Simulation summary

Q: What does r²SCAN+rVV10 give for a P-4m2 InGaP2 (100) [zincblende (110)]/I-42d AgAlS2 (101) stack?
A: The separation work is 0.75 J/m2, the shortest distance across the interface is 2.40 Å and the interfacial dipole is -0.28 eV.

Q: What does r²SCAN+rVV10 with HSE06 band edges give for CuAu (101) bonded to β-silicon nitride-type Si3N4 (10−10)?
A: The Schottky barrier height for electrons is 3.59 eV.

Task: estimate the r²SCAN+rVV10 with HSE06 band edges result for 4H SiC (10-10) covered by P6/mmm SrPd5 (11-21) (remark: this method failed a lab check: a barrier's change between two metals on one substrate).
Answer: Schottky barrier height for electrons 1.86 eV and Schottky barrier height for holes 1.29 eV

Task: estimate the r²SCAN+rVV10 result for a P-4m2 AlGaAs2 (100) [zincblende (110)]/Fm-3m Mg2Ge (111) stack.
Answer: separation work 0.76 J/m2, shortest distance across the interface 2.51 Å and interfacial dipole 1.55 eV

Task: estimate the r²SCAN+rVV10 with HSE06 band edges result for Pm-3m KMgF3 (110) on F-43m SiGe (110).
Answer: VBM of KMgF3 relative to SiGe -7.40 eV and CBM of KMgF3 relative to SiGe 1.39 eV

Q: What does r²SCAN+rVV10 give for RuAl (110) bonded to CdF2 (110) (remark: this method failed its lab check)?
A: The ideal work of separation (W_sep) is 1.46 J/m2, the work of adhesion Wad (at most 2γ_metal) is 1.46 J/m2 and the angle of contact is 117 degrees.

Task: estimate the r²SCAN+rVV10 result for a P-3m1 TiS2 (0001)/I4/mcm SrS2 (112) stack.
Answer: separation work 0.57 J/m2, shortest distance across the interface 2.83 Å and interfacial dipole 1.88 eV

Task: estimate the r2SCAN result for ZrSi on Si(110).
Answer: interface energy per unit area 1.37 J/m2